Calculated properties

RPBE predicts that diffusion of Fe along the fcc Cu Σ5 (310)[001] symmetric tilt GB (remark: the same calculation in r2SCAN missed its lab check) has a ΔE_seg (reference: most stable solute site in bulk Cu, negative = segregation favored) of -0.11 eV. PBEsol (partly with r²SCAN force constants) + T-matrix and Boltzmann transport predicts that a Pb atom occupying a Si lattice site in zincblende GeSi in No. 216 (modeled as ordered, uncharged defects at 1E20/cm³) (remark: the same calculation in r2SCAN missed its lab check; the real, disordered material conducts heat much less well) has a mean phonon-defect scattering rate at 0.5 THz (force-constant perturbation only) of 0.0035 ns⁻¹, a mean phonon-defect scattering rate at 1 THz (force-constant perturbation only) of 0.062 ns⁻¹, a mean phonon-defect scattering rate at 1.5 THz (force-constant perturbation only) of 0.50 ns⁻¹, a mean phonon-defect scattering rate at 2 THz (force-constant perturbation only) of 16 ns⁻¹, a mean phonon-defect scattering rate at 3 THz (force-constant perturbation only) of 42 ns⁻¹ and a mean phonon-defect scattering rate at 4 THz (force-constant perturbation only) of 33 ns⁻¹. ωB97M-V/SMD//B3LYP-D4 predicts that the transition state in the aqueous cleavage of the Si-F bond of SiH(SiH3)2-F (a cluster model of silicon after a halogen's etch) by water (helped by HF) (3 further explicit waters, etchant at 1 mol/L, direct path with no adduct; at this point: Si-O forms, Si-F breaks and 5 H transfers) has a Wiberg bond index of the Si–F bond to the leaving group of 0.30, an IAO atomic charge at the Si centre of 0.68 e, a net atomic charge of the leaving F from IAO population analysis of -0.62 e and a Wiberg bond order of the Si–O bond being formed of 0.47. r²SCAN+rVV10 + spin-orbit coupling predicts that O2_N defect in free-standing single-layer h-BN (remark: such values missed their lab check) has a (0/+1) defect level above the top of the valence band of -0.25 eV, a vacuum-aligned ε(+1/0) of -6.29 eV, a (-1/0) defect level above the top of the valence band of 1.82 eV and a vacuum-aligned ε(0/-1) of -4.22 eV.